DFT results

Task: estimate the PBEsol + Landauer transport result for Ti at the (20-21)[1-210] symmetric tilt grain boundary in hcp Ru (replacing Ru, 1.39 solute atoms per nm²) (remark: the same calculation in r2SCAN missed its lab check on pure metals' clean boundaries; may not be converged).
Answer: specific resistance added to the clean boundary's 0.092 fΩ m², specific resistance 0.564 fΩ m², mean electron reflection probability 45.7 % and Landauer conductance per area 0.8110 ×10¹⁵ S/m²

Q: What does r2SCAN+rVV10 give for wurtzite GaN with Sb on 4.17% of the cation sites (stress-free, one quasi-random Ga46Sb2N48 cell, uniform polarization reversal through the layered hexagonal structure) (remark: not checked against measurements)?
A: The energy of the reversed state relative to the start, with the dopants left in place is 0.0 meV per formula unit and the spontaneous polarization (half the charge switched along c) is 128.8 μC/cm².

Task: estimate the rev-vdW-DF2 result for CH₃CH(CH₃)CH₃/TiN(100) with mixed N/Ti termination.
Answer: C-C bond length within the adsorbate 1.53 Å

Q: What does ωB97X-D3(BJ) give for the pre-reaction complex of the gas-phase reaction MoF₆ + Si(NH₂)(OSiH₃)₃ → Mo(NH₂)F₅ + SiF(OSiH₃)₃ (singlet; second reactant: a molecular model of an amino group on oxide; surface modeled: silicon oxynitride)?
A: The Si-F distance (bond that the reaction forms) is 2.77 Å and the Si-F Mayer bond order (bond that the reaction forms) is 0.03.

Q: What does r2SCAN+rVV10 give for wurtzite-structure GaN containing 16.7 at.% calcium and 16.7 at.% hafnium relative to total cations (no applied stress, one SQS realization with cell contents Ga₃₂Ca₈Hf₈N₄₈)?
A: The volume per cation site is 25.65 Å³, the c/a ratio is 1.579 and the mean internal parameter u is 0.3856.

Q: What does r2SCAN+rVV10 give for a free-standing (010) film of 2 cation layers cut from polar orthorhombic (Pca21) Hf0.5Zr0.5O2 (polar axis c, Hf and Zr in alternate planes, with 2 H2O taken up on each face per 27 Å² cell) (remark: not checked against measurements)?
A: The mean cation Bader charge in cation layer 1 (counted from the surface, mean of both faces) is 2.68 e.

Task: estimate the LAK ΔSCF on r2SCAN geometries result for an N atom (bonded to 5 Ti at 2.01 to 2.12 Å; 3.0 Å from the defect's centre; 2.2 Å into the electrode from the electrode's outer plane) at F on N's site (in the electrode's outer plane) in a stack of TiN(001)/a-HfO₂/TiN(001) (+5.2 O/nm²) (remark: atoms' shifts narrowly missed their lab check; one small model of the interface; the stack has a lower, rebuilt form; includes a wider rearrangement of the stack; atoms move off their sites).
Answer: core-level N 1s binding-energy shift (relative to the same atom without the defect) -0.46 eV

Q: What does PBE0-D3(BJ)//ωB97X-D3(BJ) give for the loss of Cl⁻ from HfOCl₂ on gas-phase electron attachment to leave neutral HfOCl (remark: not checked against measurements)?
A: The thermochemical threshold energy at 0 K is 1.36 eV.